{"compound": "As1 In1", "system": "Cu at the In position", "method": "DD-RSH-CAM", "remark": "this charge state isn't settled", "distance from the Cu atom to its nearest neighbour, As (charge -1) [Å]": 2.47, "displacement of the Cu atom from the lattice site (charge -1) [Å]": 0.04}